ZnKSb (11-20) (No. 187), film thickness 9.0 Å / HSEsol / theoretical VBM–CBM gap 1.4 eV
GaRhLa, film, in (10-10) orientation,, film thickness ~12 Å, plane indexed on the ordered lattice, Y replacing the outermost La atoms / HSE06 / theoretical VBM–CBM gap 0.0 eV